Simulation summary

Calculations on perovskite CaTiO3 with 1 Bi for Ca and 1 Na for Ca in 8 formula units (lowest arrangement found, stress-free, space group Pm, pseudocubic axes a ≤ b ≤ c) with DFT (LDA) (remark: not checked against measurements; the perovskite cell's tilts and polarity may come from its cation order) yield an average bond angle at the anions bridging octahedra of 153.4 deg and a max(abs(α − 90°), abs(β − 90°), abs(γ − 90°)) of 1.2 deg.